Computed values

formula & case & method & remark & ionization energy (IE) on the side nearer the dopant atoms [eV] & ionization potential on the side away from the dopants [eV] & electron affinity (E_vac − EC), near-dopant face [eV] & EEA at the face opposite the dopant side [eV] & calculated band-gap energy (counting any surface states) [eV] \\
\hline
slab model of the monoclinic HfO2 (001) surface (P21/c, free-standing, 6 cation layers) & 2x1 cell, bare film, Sc-doped at 2 Hf sites with 1 O vacancy, cell area 53 Å², dopants in the 2nd cation layer & one-shot HSE06 on r2SCAN+rVV10 orbitals and geometries & not checked against measurements; the k-mesh can miss a band edge & 7.75 & 8.17 & 2.89 & 3.31 & 4.86 \\